## AuMn₂KP₂ [I4mm]
r²SCAN+rVV10 results
density: 5.23 g/cm³
energy above competing phases: 2 meV/atom
cohesive energy: 3.70 eV/atom

## Ta₂HS₄ [P6̄m2]
r²SCAN+rVV10 results
formation energy: -1.09 eV/atom